First-principles data

We ran DFT-r2SCAN on tetragonal Y<sub>5</sub>Ni<sub>2</sub>Te (I4/mcm, no. 140) and found that its interband ε2 (0.5 eV) is 70, its interband ε2 (0.75 eV) is 42, its interband ε2 (1 eV) is 32, its interband ε2 (1.25 eV) is 27, its interband ε2 (1.5 eV) is 21 and its interband ε2 (2 eV) is 14.
We ran DFT-r2SCAN on cubic Mn<sub>2</sub>Pt<sub>6</sub>B (Fm-3m, no. 225) and found that its interband ε2 (3 eV) is 13 and its interband ε2 (5 eV) is 6.6.
When orthorhombic ZrPd<sub>5</sub>Au<sub>2</sub> (Pbam, no. 55) is calculated with DFT-r2SCAN, the interband ε2 (3 eV) is 17 and the interband ε2 (5 eV) is 6.1.
When cubic WCr<sub>3</sub> (Fm-3m, no. 225) is calculated with DFT-r2SCAN, the interband ε2 (0.5 eV) is 29, the interband ε2 (0.75 eV) is 11, the interband ε2 (1 eV) is 12, the interband ε2 (1.25 eV) is 18, the interband ε2 (1.5 eV) is 28 and the interband ε2 (2 eV) is 39.
We ran DFT-r2SCAN on orthorhombic Ca<sub>3</sub>GaAlSn<sub>2</sub> (Imm2, no. 44) and found that its interband ε2 (0.5 eV) is 5.1, its interband ε2 (0.75 eV) is 5.8, its interband ε2 (1 eV) is 10, its interband ε2 (1.25 eV) is 12, its interband ε2 (1.5 eV) is 10 and its interband ε2 (2 eV) is 19.
We ran DFT-r2SCAN on monoclinic Y<sub>2</sub>GaSn (P2<sub>1</sub>/m, no. 11) and found that its interband ε2 (3 eV) is 12 and its interband ε2 (5 eV) is 11.
We ran DFT-r2SCAN on tetragonal CaRuIn<sub>5</sub> (P4/mmm, no. 123) and found that its interband ε2 (0.5 eV) is 45, its interband ε2 (0.75 eV) is 41, its interband ε2 (1 eV) is 29, its interband ε2 (1.25 eV) is 32, its interband ε2 (1.5 eV) is 31 and its interband ε2 (2 eV) is 25.
When tetragonal Pd<sub>6</sub>CuZn<sub>2</sub> (P4<sub>2</sub>/mnm, no. 136) is calculated with DFT-r2SCAN, the interband ε2 (0.5 eV) is 70, the interband ε2 (0.75 eV) is 85, the interband ε2 (1 eV) is 49, the interband ε2 (1.25 eV) is 34, the interband ε2 (1.5 eV) is 26 and the interband ε2 (2 eV) is 18.